DFT results

GaAl3P4 in P-43m, Cu on Ga's site, an ordered alloy
functional: DFT-r2SCAN
Bader charge of the Cu atom (defect charge +1): 0.40 e
Bader charge of the Cu atom (defect charge 0): 0.39 e
Bader charge of the Cu atom (defect charge -1): 0.37 e
Bader charge of the Cu atom (defect charge -2): 0.27 e

bare Cu₂O(111) surface, top Cu atom (originally bonded to 1 O) carrying 1 Cl and 2 CO (the surface has 1 H on its O atoms), 1.24 nm² supercell
functional: r²SCAN+rVV10
remark: a state may be metastable; its electronic state is in doubt
Bader charge of the Cu atom: 0.56 e
total Bader charge of the ligands: -0.79 e
outward displacement of the Cu atom: 2.05 Å
number of the Cu atom's remaining bonds to the surface: 0

MgZn3Se4 in P-43m, Cu on Mg's site, an ordered alloy
functional: DFT-r2SCAN
Bader charge of the Cu atom (defect charge +1): 0.60 e
Bader charge of the Cu atom (defect charge 0): 0.58 e
Bader charge of the Cu atom (defect charge -1): 0.40 e

(110)-oriented CuCl surface, top Cu atom (originally bonded to 3 Cl) carrying 1 py (py = pyridine), 1.60 nm² supercell
functional: r²SCAN+rVV10
remark: the whole slab distorted, so it may not be the real surface
Bader charge of the Cu atom: 0.63 e
total Bader charge of the ligands: 0.08 e
outward displacement of the Cu atom: 0.40 Å
length of the Cu atom's shortest bond to the surface: 2.32 Å
number of the Cu atom's remaining bonds to the surface: 3